Computed values

Calculations on Cs2 F6 Li1 N1 (space group No. 225) (at 3 GPa) with DFT (LDA) yield an electron effective mass of 1.75 m_e. Calculations on Sc2VPO8 (space group I-4m2) (at 1.5 GPa) with LAK yield an electron effective mass of 1.70 m_e. Calculations on Hg1 Se1 Te4 Zn4 (space group No. 8) (at 3 GPa) with DFT-PBEsol yield an electron effective mass of 0.07 m_e. Calculations on Al2 Cu1 I1 S3 (space group No. 8) with DFT-PBEsol (remark: doubtful) yield an electron effective mass of 0.49 m_e. Calculations on C6H16B2Cl4N2 (space group No. 2) (+1.5% biaxial strain in the (001) plane) with r2SCAN+D3(BJ) yield an electron effective mass of 1.09 m_e. With HSE06+D3, we obtain for C14H12Cl6Si2 (space group No. 2) (+1.5% biaxial strain in the (001) plane, other dimensions held) (remark: doubtful) an electron effective mass of 2.58 m_e. Calculations on C1 Se2 (space group No. 136) with r2SCAN+D3(BJ) (remark: doubtful) yield an electron effective mass of 1.13 m_e. With rev-vdW-DF2, we obtain for S1 Se1 W1 (space group No. 187) (+1% biaxial strain in the (0001) plane, other dimensions held) an electron effective mass of 0.44 m_e. Calculations on Ag1 Al4 Au3 O8 (space group No. 44) with HLE17 yield an electron effective mass of 0.53 m_e. Calculations on S4 Se4 Si1 Sn3 (space group No. 10) (+1.5% biaxial strain in the (100) plane, other dimensions held) with rev-vdW-DF2 yield an electron effective mass of 0.35 m_e. Calculations on Li1 Na1 O2 Zn1 (space group No. 156) (-3.6% uniaxial strain along [0001], other dimensions held) with DFT-PBEsol yield an electron effective mass of 0.27 m_e. Calculations on C8H8ClNO6 (space group No. 2) (at 2 GPa) with rVV10 yield an electron effective mass of 2.22 m_e. Calculations on Cd3 Mg3 Se2 Te4 (space group No. 156) with TASK yield an electron effective mass of 0.23 m_e. Calculations on C1 N2 Na2 (space group No. 12) (+2% biaxial strain in the (001) plane, other dimensions held) with TASK yield an electron effective mass of 0.66 m_e. With mBEEF, we obtain for Mg6 S1 Se1 Te4 (space group No. 156) (+3.38% shear strain between [0001] and [11-20]) an electron effective mass of 0.32 m_e. Calculations on Ba4 Br2 Cl1 Ge2 I1 N4 (space group No. 1) with DFT (LDA) yield an electron effective mass of 0.40 m_e. With vdW-DF, we obtain for SrMoO4 (space group C2/c) (on the lattice of HgMoO4) an electron effective mass of 1.62 m_e. With r2SCAN+D3(BJ), we obtain for C18H18Br2N2O2 (space group No. 2) (at 2 GPa) (remark: doubtful) an electron effective mass of 3.04 m_e. With DFT-PBEsol, we obtain for Nb1 O6 Ta3 (space group No. 2) (+2.4% uniaxial strain along [100]) (remark: doubtful) an electron effective mass of 1.88 m_e. Calculations on Si1 Sn1 (space group No. 156) (-2.25% biaxial strain in the (0001) plane) with GLLB-SC yield an electron effective mass of 0.30 m_e. Calculations on Ag1 Cs2 H6 Sc1 (space group No. 225) with hybrid DFT (HSE06) yield an electron effective mass of 0.87 m_e. With DFT-PBEsol, we obtain for Cd2 Ge3 O8 (space group No. 12) (+1.2% uniaxial strain along [100]) an electron effective mass of 0.23 m_e. Calculations on Al2 Ca1 S4 (space group No. 97) (-1.6% uniaxial strain along [100]) with HSEsol yield an electron effective mass of 0.45 m_e. With DFT (LDA), we obtain for K2 O1 (space group No. 166) (remark: doubtful: it relaxed to a cell whose proportions differ from the given one's by over 8%) an electron effective mass of 0.45 m_e.